Computed values

With GGA-PBEsol, we obtain for orthorhombic NbVB2 in Amm2, no. 38 a mean atomic volume of 10.1 Å³ per atom.
Calculations on hexagonal Nb4ZnC2As in P-6m2, no. 187 with BEEF-vdW yield a mean atomic volume of 14.6 Å³ per atom.
With rev-vdW-DF2, we obtain for Te3Se4 in C2/m (at 6 GPa) a mean atomic volume of 23.5 Å³ per atom.
Calculations on cubic NbMo in Pm-3m, no. 221 ([110] axis strained uniaxially by -2%) with PET-OMAD-S (machine-learned potential) yield a mean atomic volume of 16.2 Å³ per atom.